DFT results

MgMnSnCl6 (magnesium manganese tin chloride) in P-31c
functional: r2SCAN+U+rVV10
net moment: 0.00 μB per atom

Sc2MnInC (scandium manganese indium carbide) in P4/mmm
functional: DFT (r2SCAN)
calculated band gap: 0.00 eV